First-principles data

Task: estimate the PET-OMat-S (machine-learned potential) result for MgZnO₂ (space group P3m1) (biaxial ε_∥ = -1.5%, (0001) plane).
Answer: average volume per atom 12.1 Å³ per atom